First-principles data

compound & symmetry & case & theory & result \\
\hline
Co2P & Amm2, no. 38 & - & r2SCAN with spin-orbit coupling in second variation & r2SCAN m_orb at the site with the largest local moment 0.060 μ_B \\
C5TiW4 & R-3m, no. 166 & - & r2SCAN meta-GGA & formation enthalpy -0.3 eV/atom \\
F6MnSi & R-3, no. 148 & double counting: following, kelvin: 600 & PBEsol+DMFT at 600 K, paramagnetic & paramagnetic DFT+DMFT gap 7.9 eV; largest persistent on-site moment along one axis in the paramagnetic DMFT solution 4.9 μ_B; largest instantaneous local magnetic moment along one axis from DMFT 4.94 μ_B \\
ordered Ba0.5Sr0.5O & I4_1/amd, no. 141 & - & HSEsol & average volume per atom 19 A^3/atom \\